Compound  Symmetry  Theory  Plasma energy ħω_p [eV]  Root-mean-square Fermi velocity [×10⁵ m/s]  ρ<sub>0</sub> × λ [×10⁻¹⁶ Ω m²]  Lowest plasma frequency ω<sub>p</sub> [eV]  ω<sub>p</sub>,max [eV]  Figure of merit ρλ along the optimal transport axis [×10⁻¹⁶ Ω m²]
trigonal BiAlOsO<sub>6</sub>  P312  r2SCAN  1.18  1.83  68.3  0.99  1.48  46.5
tetragonal BaAu<sub>2</sub>  I4<sub>1</sub>/amd  r2SCAN  3.52  6.13  26.0  2.77  4.67  14.6
monoclinic La<sub>3</sub>AuAl<sub>3</sub>  C2/m  r2SCAN  1.94  2.37  34.1  1.68  2.13  27.9
monoclinic NbPt<sub>3</sub>  P2<sub>1</sub>/m  r2SCAN  2.77  3.39  24.1  2.11  3.42  16.5